{"formula": "AgCoF5", "sg": "C2/c", "xc": "r2SCAN+U", "nearest-neighbour Co–F distance [Å]": 1.84, "nearest-neighbour Ag–F distance [Å]": 2.09}
{"formula": "C8H7NdO9", "sg": "P-1", "xc": "r2SCAN+rVV10", "nearest-neighbour H–O distance [Å]": 0.98, "nearest-neighbour H–C distance [Å]": 1.09, "nearest-neighbour C–O distance [Å]": 1.23, "nearest-neighbour Nd–O distance [Å]": 2.38}
{"formula": "BaCaGa3", "sg": "Cmcm", "xc": "r2SCAN+rVV10", "first-neighbor distance r(Ga–Ga) [Å]": 2.43, "nearest-neighbour Ca–Ga distance [Å]": 3.31, "nearest-neighbour Ba–Ga distance [Å]": 3.37}
{"formula": "CdIn4P4Se", "sg": "R3m", "xc": "r2SCAN+rVV10", "nearest-neighbour Cd–P distance [Å]": 2.50, "nearest-neighbour In–P distance [Å]": 2.54, "nearest-neighbour In–Se distance [Å]": 2.61}
{"formula": "AgHgSbSe2", "sg": "P21/m", "xc": "r2SCAN+rVV10", "nearest-neighbour Sb–Se distance [Å]": 2.56, "nearest-neighbour Ag–Se distance [Å]": 2.72, "nearest-neighbour Ag–Hg distance [Å]": 2.77}
{"formula": "Mg3Al14O24", "sg": "Cm", "xc": "DFT (r2SCAN)", "nearest-neighbour Al–O distance [Å]": 1.74, "nearest-neighbour Mg–O distance [Å]": 1.88}
{"formula": "TlNbOI4", "sg": "C2", "xc": "r2SCAN+rVV10", "nearest-neighbour Nb–O distance [Å]": 1.77, "nearest-neighbour Nb–I distance [Å]": 2.78, "nearest-neighbour Tl–I distance [Å]": 3.49}
{"formula": "YMn2SiN", "sg": "Cmcm", "xc": "DFT (r2SCAN)", "nearest-neighbour Mn–N distance [Å]": 1.88, "nearest-neighbour Mn–Si distance [Å]": 2.41, "nearest-neighbour Y–N distance [Å]": 2.53}
{"formula": "GaCl", "sg": "C2/m", "xc": "r2SCAN+rVV10", "nearest-neighbour Ga–Cl distance [Å]": 2.40}
{"formula": "Li2C2O2N8·4H2O", "sg": "P-1", "xc": "r2SCAN+rVV10", "nearest-neighbour O–H distance [Å]": 0.97, "nearest-neighbour O–N distance [Å]": 1.30, "first-neighbor distance r(N–N) [Å]": 1.31, "nearest-neighbour C–N distance [Å]": 1.33, "nearest-neighbour Li–O distance [Å]": 2.03}
{"formula": "Ba2MgMoO6", "sg": "Fm-3m", "xc": "DFT (r2SCAN)", "nearest-neighbour Mo–O distance [Å]": 1.93, "nearest-neighbour Mg–O distance [Å]": 2.12, "nearest-neighbour Ba–O distance [Å]": 2.86}
{"formula": "Ni(VO)2(PO4)2", "sg": "P21/c", "xc": "r2SCAN+U", "nearest-neighbour P–O distance [Å]": 1.52, "nearest-neighbour V–O distance [Å]": 1.66, "nearest-neighbour Ni–O distance [Å]": 2.03}
{"formula": "Co2PdNb4Se12", "sg": "C2/m", "xc": "r2SCAN+rVV10", "nearest-neighbour Co–Se distance [Å]": 2.35, "nearest-neighbour Pd–Se distance [Å]": 2.44, "nearest-neighbour Nb–Se distance [Å]": 2.52}
{"formula": "Sc3SiSe2", "sg": "C2/c", "xc": "DFT (r2SCAN)", "nearest-neighbour Sc–Si distance [Å]": 2.66, "nearest-neighbour Sc–Se distance [Å]": 2.73}
{"formula": "CsU2O6", "sg": "Imma", "xc": "r2SCAN+U", "nearest-neighbour U–O distance [Å]": 2.06, "nearest-neighbour Cs–O distance [Å]": 3.41}
{"formula": "Eu(NO3)(OH)2", "sg": "P21", "xc": "r2SCAN+rVV10", "nearest-neighbour H–O distance [Å]": 0.97, "nearest-neighbour N–O distance [Å]": 1.22, "nearest-neighbour Eu–O distance [Å]": 2.35}